Simulation summary

* Ba₄Bi₂S in C2/m, #12, (0 0 1) facet, 8.4 Å film: WC EA 1.67 eV
* HfSn₂S₂Se₄ in C2/m, #12, two-dimensional structure, 1 layer: HSE06+D3 EA 5.32 eV